[r2SCAN+rVV10] cesium lanthanum neptunium sulfide Cs4La3NpS8 in R-3m: electron effective mass m* = 0.60 m₀
[DFT-r2SCAN] sodium indium fluoride NaInF4 in P31: electron effective mass m* = 0.53 m₀
[r2SCAN+rVV10] Ca5O6H2 in P-3m1: electron effective mass m* = 0.87 m₀
[r2SCAN+rVV10] potassium calcium yttrium chloride KCaYCl6 in P-31c: electron effective mass m* = 4.50 m₀
[r2SCAN+rVV10] As2Se3 in P21/m: electron effective mass m* = 0.21 m₀; vs observed: As2Se3 (phase not stated): electron mass = 0.36 m_e
[r2SCAN+rVV10] francium niobium chloride Fr2NbCl6 in Fm-3m: electron effective mass m* = 9.20 m₀
[r2SCAN+U] strontium titanium molybdenum oxide Sr3Ti2MoO9 in C2/m: electron effective mass m* = 0.65 m₀
[DFT-r2SCAN] gold scandium oxide Au2ScO4 in C2/c: electron effective mass m* = 3.20 m₀
[r2SCAN+rVV10] cesium scandium antimonide Cs3ScSb2 in Ibam: electron effective mass m* = 0.80 m₀
[r2SCAN+rVV10] C14H10BrN3 in Cc: electron effective mass m* = 3.10 m₀
[r2SCAN+rVV10] CsAs2S4 in P-1: electron effective mass m* = 0.90 m₀
[r2SCAN+rVV10] intermetallic Cs5AgBi2 in R-3m: electron effective mass m* = 0.20 m₀
[r2SCAN+rVV10] barium gold phosphide BaAuP in P213: electron effective mass m* = 0.52 m₀
[r2SCAN+rVV10] C8H6AgNO2 in P21/c: electron effective mass m* = 5.80 m₀
[DFT-r2SCAN] TlBa2AcO5 in Cmc21: electron effective mass m* = 0.55 m₀
[DFT-r2SCAN] strontium silver fluoride SrAg2F6 in P21/m: electron effective mass m* = 12.00 m₀
[r2SCAN+U] FeZnRbCs5O5 in Cm: electron effective mass m* = 0.45 m₀
[DFT-r2SCAN] Zn3TeS2 in Cc: electron effective mass m* = 0.17 m₀
[r2SCAN+U+rVV10] cesium sodium vanadium chloride Cs2NaVCl6 in Fm-3m: electron effective mass m* = 14.00 m₀
[r2SCAN+rVV10] cesium yttrium beryllium bromide CsYBe2Br8 in R-3: electron effective mass m* = 3.10 m₀
[DFT-r2SCAN] NdSmO2Cl2 in P4mm: electron effective mass m* = 0.52 m₀
[r2SCAN+rVV10] NH3SO3 in Pbca: electron effective mass m* = 0.54 m₀
[DFT-r2SCAN] CsPtS2O8 in P-1: electron effective mass m* = 8.30 m₀
[r2SCAN+rVV10] barium protactinium bromide BaPaBr6 in C2/m: electron effective mass m* = 8.70 m₀
[r2SCAN+rVV10] lanthanum yttrium scandium sulfide LaY2ScS6 in R3: electron effective mass m* = 1.70 m₀
[r2SCAN+rVV10] C13H7CdNO5 in P-1: electron effective mass m* = 5.40 m₀
[DFT-r2SCAN] potassium titanium fluoride K2TiF6 in P63mc: electron effective mass m* = 50.00 m₀
[r2SCAN+rVV10] haidingerite (CaHAsO4·H2O): electron effective mass m* = 0.52 m₀
[DFT-r2SCAN] niobium manganese phosphide NbMn2P12 in C2/c: electron effective mass m* = 1.30 m₀
[DFT-r2SCAN] strontium actinium tantalum nitride Sr2AcTaN4 in Pmn21: electron effective mass m* = 0.50 m₀
[r2SCAN+rVV10] CsLaCdTe3 in Cmcm: electron effective mass m* = 0.71 m₀
[r2SCAN+rVV10] KAlBr6 in P1: electron effective mass m* = 3.90 m₀